Lu₃Li₂Ge₃ [#63] by r2SCAN meta-GGA -> number of electrons in occupied 5d states per Lu atom 2.1, barycentre of the filled part of the Lu 5d band referenced to the Fermi energy -2.49 eV, number of electrons in occupied 4f states per Lu atom 14, barycentre of the filled part of the Lu 4f band referenced to the Fermi energy -5.25 eV, number of electrons in occupied 4s states per Ge atom 1.3, barycentre of the filled part of the Ge 4s band referenced to the Fermi energy -8.65 eV
C₁₇H₁₇N₃O₄ [#1] by r2SCAN+rVV10 -> number of electrons in occupied 2p states per N atom 3.5, mean energy of the filled nitrogen 2p states measured from the valence band edge -6.25 eV
In₄SrSe₇ [#31] by r2SCAN+rVV10 -> number of electrons in occupied 5s states per In atom 1.0, mean energy of the filled indium 5s states measured from the valence band edge -5.74 eV, number of electrons in occupied 5p states per In atom 1.6, number of electrons in occupied 4p states per Se atom 4.6, mean energy of the filled selenium 4p states measured from the valence band edge -1.89 eV
TlK₆F₁₂ [#148] by r2SCAN meta-GGA -> number of electrons in occupied 3p states per K atom 6.0, mean energy of the filled potassium 3p states measured from the valence band edge -9.72 eV, number of electrons in occupied 6s states per Tl atom 0.6, mean energy of the filled thallium 6s states measured from the valence band edge -4.02 eV, number of electrons in occupied 6p states per Tl atom 0.5, mean energy of the filled thallium 6p states measured from the valence band edge -1.92 eV
Ga₁₆Fe₃Y₄ [#123] by r2SCAN meta-GGA -> number of electrons in occupied 4d states per Y atom 2.4, barycentre of the filled part of the Y 4d band referenced to the Fermi energy -2.82 eV, number of electrons in occupied 3d states per Fe atom 6.8, barycentre of the filled part of the Fe 3d band referenced to the Fermi energy -2.43 eV, number of electrons in occupied 4s states per Ga atom 1.1, barycentre of the filled part of the Ga 4s band referenced to the Fermi energy -6.56 eV
Co₂La₂Si₂C [#12] by r2SCAN meta-GGA -> number of electrons in occupied 5d states per La atom 2.2, number of electrons in occupied 4f states per La atom 0.2, barycentre of the filled part of the La 4f band referenced to the Fermi energy -1.96 eV, number of electrons in occupied 3d states per Co atom 7.8, barycentre of the filled part of the Co 3d band referenced to the Fermi energy -2.51 eV, number of electrons in occupied 3p states per Si atom 2.9
RaK₄H₆ [#63] by r2SCAN meta-GGA -> number of electrons in occupied 3p states per K atom 6.0, mean energy of the filled potassium 3p states measured from the valence band edge -12.95 eV, number of electrons in occupied 1s states per H atom 1.6, mean energy of the filled hydrogen 1s states measured from the valence band edge -0.51 eV
BaRh2P2 [I4/mmm] by r2SCAN meta-GGA -> number of electrons in occupied 5p states per Ba atom 6.0, barycentre of the filled part of the Ba 5p band referenced to the Fermi energy -14.18 eV, number of electrons in occupied 4d states per Rh atom 8.3, barycentre of the filled part of the Rh 4d band referenced to the Fermi energy -3.90 eV, number of electrons in occupied 3p states per P atom 3.8, barycentre of the filled part of the P 3p band referenced to the Fermi energy -4.55 eV
PdSc₄Te [#62] by r2SCAN meta-GGA -> number of electrons in occupied 5p states per Te atom 4.6, barycentre of the filled part of the Te 5p band referenced to the Fermi energy -4.54 eV
Ca4Ag3Si [R-3m] by r2SCAN meta-GGA -> number of electrons in occupied 4d states per Ag atom 9.9, barycentre of the filled part of the Ag 4d band referenced to the Fermi energy -5.08 eV, number of electrons in occupied 3p states per Si atom 4.2, barycentre of the filled part of the Si 3p band referenced to the Fermi energy -1.63 eV
PuCs₄O₅ [#79] by r2SCAN+U -> number of electrons in occupied 5p states per Cs atom 5.9, mean energy of the filled cesium 5p states measured from the valence band edge -8.12 eV, number of electrons in occupied 6d states per Pu atom 1.7, mean energy of the filled plutonium 6d states measured from the valence band edge -2.90 eV, number of electrons in occupied 5f states per Pu atom 4.7, mean energy of the filled plutonium 5f states measured from the valence band edge -1.87 eV
Zn₂Ir₄TiGe [#123] by r2SCAN meta-GGA -> number of electrons in occupied 3d states per Ti atom 2.9, barycentre of the filled part of the Ti 3d band referenced to the Fermi energy -3.48 eV, number of electrons in occupied 5d states per Ir atom 8.2, barycentre of the filled part of the Ir 5d band referenced to the Fermi energy -3.67 eV, number of electrons in occupied 3d states per Zn atom 10, barycentre of the filled part of the Zn 3d band referenced to the Fermi energy -7.91 eV
Sn₂ZnAgCa [#119] by r2SCAN meta-GGA -> number of electrons in occupied 4d states per Ag atom 9.8, barycentre of the filled part of the Ag 4d band referenced to the Fermi energy -5.43 eV, number of electrons in occupied 3d states per Zn atom 10, barycentre of the filled part of the Zn 3d band referenced to the Fermi energy -7.83 eV, number of electrons in occupied 5s states per Sn atom 1.6, barycentre of the filled part of the Sn 5s band referenced to the Fermi energy -7.90 eV
SnIrBa [#12] by r2SCAN meta-GGA -> number of electrons in occupied 5p states per Ba atom 6.0, barycentre of the filled part of the Ba 5p band referenced to the Fermi energy -13.71 eV, number of electrons in occupied 5d states per Ir atom 8.3, barycentre of the filled part of the Ir 5d band referenced to the Fermi energy -2.31 eV, number of electrons in occupied 5s states per Sn atom 1.6, barycentre of the filled part of the Sn 5s band referenced to the Fermi energy -7.40 eV
C12H10Cl2HgN2 [P-1] by r2SCAN+rVV10 -> number of electrons in occupied 2p states per C atom 2.8, mean energy of the filled carbon 2p states measured from the valence band edge -4.79 eV, number of electrons in occupied 3p states per Cl atom 5.6, mean energy of the filled chlorine 3p states measured from the valence band edge -1.36 eV
Sc4Ni2CuGa [R-3m] by r2SCAN meta-GGA -> number of electrons in occupied 4s states per Ga atom 1.3, barycentre of the filled part of the Ga 4s band referenced to the Fermi energy -6.80 eV, number of electrons in occupied 4p states per Ga atom 2.8, barycentre of the filled part of the Ga 4p band referenced to the Fermi energy -2.43 eV
ZnF2·2H2O [C2/m] by r2SCAN+rVV10 -> number of electrons in occupied 3d states per Zn atom 10, mean energy of the filled zinc 3d states measured from the valence band edge -2.90 eV, number of electrons in occupied 2p states per O atom 5.1, mean energy of the filled oxygen 2p states measured from the valence band edge -3.37 eV, number of electrons in occupied 1s states per H atom 0.3, mean energy of the filled hydrogen 1s states measured from the valence band edge -6.54 eV
TiTeSe₄ [#12] by r2SCAN+rVV10 -> number of electrons in occupied 3d states per Ti atom 2.6, mean energy of the filled titanium 3d states measured from the valence band edge -2.99 eV, number of electrons in occupied 5s states per Te atom 1.9, mean energy of the filled tellurium 5s states measured from the valence band edge -12.24 eV, number of electrons in occupied 5p states per Te atom 3.2, number of electrons in occupied 4p states per Se atom 4.5
CoCu₂K₃F₉ [#123] by r2SCAN+U -> number of electrons in occupied 2p states per F atom 5.8, mean energy of the filled fluorine 2p states measured from the valence band edge -3.79 eV
SmZnPO [R-3m] by r2SCAN meta-GGA -> number of electrons in occupied 2p states per O atom 4.9, mean energy of the filled oxygen 2p states measured from the valence band edge -4.25 eV
C4H10N8O6 [P-1] by r2SCAN+rVV10 -> number of electrons in occupied 2p states per C atom 1.9, mean energy of the filled carbon 2p states measured from the valence band edge -6.12 eV, number of electrons in occupied 1s states per H atom 0.5, mean energy of the filled hydrogen 1s states measured from the valence band edge -8.15 eV, number of electrons in occupied 2p states per O atom 4.6, mean energy of the filled oxygen 2p states measured from the valence band edge -3.90 eV
ThCs₂I₂Br₄ [#139] by r2SCAN+rVV10 -> number of electrons in occupied 5p states per Cs atom 6.0, mean energy of the filled cesium 5p states measured from the valence band edge -7.08 eV, number of electrons in occupied 6d states per Th atom 2.2, number of electrons in occupied 5f states per Th atom 0.7, mean energy of the filled thorium 5f states measured from the valence band edge -0.93 eV, number of electrons in occupied 5p states per I atom 5.4
Zn₂Zr₄N [#227] by r2SCAN meta-GGA -> number of electrons in occupied 4d states per Zr atom 3.2, barycentre of the filled part of the Zr 4d band referenced to the Fermi energy -1.86 eV, number of electrons in occupied 3d states per Zn atom 9.9, barycentre of the filled part of the Zn 3d band referenced to the Fermi energy -7.41 eV, number of electrons in occupied 2p states per N atom 4.1, barycentre of the filled part of the N 2p band referenced to the Fermi energy -4.46 eV
ZnAu₄Y₂ [#12] by r2SCAN meta-GGA -> number of electrons in occupied 4d states per Y atom 2.3, barycentre of the filled part of the Y 4d band referenced to the Fermi energy -2.81 eV, number of electrons in occupied 5d states per Au atom 9.6, barycentre of the filled part of the Au 5d band referenced to the Fermi energy -4.89 eV, number of electrons in occupied 3d states per Zn atom 10, barycentre of the filled part of the Zn 3d band referenced to the Fermi energy -7.58 eV
Bi₂ZnBa₂ [#36] by r2SCAN+rVV10 -> number of electrons in occupied 5p states per Ba atom 6.0, mean energy of the filled barium 5p states measured from the valence band edge -13.81 eV, number of electrons in occupied 3d states per Zn atom 10, mean energy of the filled zinc 3d states measured from the valence band edge -7.25 eV, number of electrons in occupied 6s states per Bi atom 1.8, mean energy of the filled bismuth 6s states measured from the valence band edge -10.26 eV
GaCs₃P₂ [#14] by r2SCAN+rVV10 -> number of electrons in occupied 5p states per Cs atom 5.9, mean energy of the filled cesium 5p states measured from the valence band edge -9.51 eV, number of electrons in occupied 4s states per Ga atom 1.1, mean energy of the filled gallium 4s states measured from the valence band edge -6.73 eV, number of electrons in occupied 4p states per Ga atom 2.0, number of electrons in occupied 3p states per P atom 4.3
Pt₁₄NiW [#123] by r2SCAN meta-GGA -> number of electrons in occupied 5d states per W atom 4.7, barycentre of the filled part of the W 5d band referenced to the Fermi energy -4.03 eV, number of electrons in occupied 3d states per Ni atom 8.7, barycentre of the filled part of the Ni 3d band referenced to the Fermi energy -2.10 eV, number of electrons in occupied 5d states per Pt atom 8.9, barycentre of the filled part of the Pt 5d band referenced to the Fermi energy -3.55 eV
CeBaLiBr₆ [#163] by r2SCAN+U -> number of electrons in occupied 5p states per Ba atom 6.0, mean energy of the filled barium 5p states measured from the valence band edge -12.54 eV, number of electrons in occupied 5d states per Ce atom 1.6, number of electrons in occupied 4f states per Ce atom 1.2, mean energy of the filled cerium 4f states measured from the valence band edge -0.13 eV, number of electrons in occupied 4p states per Br atom 5.6
Ba4SrIr [C2/m] by r2SCAN meta-GGA -> number of electrons in occupied 5p states per Ba atom 6.0, barycentre of the filled part of the Ba 5p band referenced to the Fermi energy -14.33 eV, number of electrons in occupied 5d states per Ir atom 8.7, barycentre of the filled part of the Ir 5d band referenced to the Fermi energy -2.06 eV
ordered YIn₀.₅Ga₄.₅ [#123] by r2SCAN meta-GGA -> number of electrons in occupied 4d states per Y atom 2.4, barycentre of the filled part of the Y 4d band referenced to the Fermi energy -2.74 eV, number of electrons in occupied 5s states per In atom 1.1, barycentre of the filled part of the In 5s band referenced to the Fermi energy -4.68 eV, number of electrons in occupied 5p states per In atom 1.7, barycentre of the filled part of the In 5p band referenced to the Fermi energy -4.98 eV
PdRhMg₄ [#123] by r2SCAN meta-GGA -> number of electrons in occupied 4d states per Rh atom 8.9, barycentre of the filled part of the Rh 4d band referenced to the Fermi energy -2.10 eV, number of electrons in occupied 4d states per Pd atom 9.7, barycentre of the filled part of the Pd 4d band referenced to the Fermi energy -3.25 eV
RhGeS [#4] by r2SCAN meta-GGA -> number of electrons in occupied 3p states per S atom 4.3, mean energy of the filled sulfur 3p states measured from the valence band edge -4.38 eV